Within the Bethe-Salpeter equation (on r2SCAN's bands, from G0W0's gap), hexagonal RbYO2 (P63/mmc) (gap: G0W0) is found to have a computed lowest dipole-allowed excitonic transition energy (using the G_0W_0 gap) of 5.69 eV.